Calculated properties

Formula, Space group, Functional, Nearest neighbours (P–O) [Å], Nearest neighbours (Ti–O) [Å], Nearest neighbours (Cu–O) [Å], Nearest neighbours (Ca–O) [Å]
CaCuTi(PO4)3, R3c, DFT-r2SCAN, 1.52, 1.88, 1.92, 2.33